With HSE06 hybrid DFT, we obtain for MnCoNiAu6 (Cm, monoclinic) (remark: doubtful: the cells may be in different spin or electronic states, so their differences needn't come from the stated change) a net magnetization of 0.89 μB/atom.

With vdW-DF-cx, we obtain for Mn2Fe3Pt5 (P4/mmm, tetragonal) (remark: not the ground state) a net magnetization of 1.79 μB/atom.

With DFT-LDA, we obtain for V4ZrS10 (P-3m1, trigonal) (-1% biaxial strain parallel to (0001)) a net magnetization of 0.12 μB/atom.

With BEEF-vdW, we obtain for HfTaCoSi2 (I-4m2, tetragonal) a net magnetization of 0.28 μB/atom.